Computed values

When the Ti2GaN (001) surface (space group Cmcm) is calculated with DFT-r2SCAN, the workfunction is 3.7 eV.
We ran DFT-r2SCAN on Li5Ag4AuSc6In4O20 (space group C2/m) and found that its formation enthalpy is -2.3 eV atom⁻¹.
We ran DFT-r2SCAN on Sc2Ni2In (space group I41/amd) and found that its shear modulus is 40 GPa and its Young's modulus (Y) is 105 GPa.
When GaGe3As4 (space group P4332) is calculated with r²SCAN+rVV10, the bulk modulus is 37 GPa.
We ran the study of adsorption in HSE06+D4 (starting from r²SCAN's structures) on the Mo3Au2N2 (0001) surface (space group P63/mmc) and found that its CO adsorption energy (HSE06+D4) is -0.43 eV.
When Li3NbO4 (space group I-42m) is calculated with DFT-r2SCAN, the formation enthalpy is -2.6 eV atom⁻¹.
When the Ir2ReO6 (111) surface (space group P42/mnm) is calculated with DFT-r2SCAN, the surface energy γ is 1.8 J m-2.
We ran DFT-r2SCAN on AgMn4Se8 (space group F-43m) and found that its formation enthalpy is -0.6 eV atom⁻¹.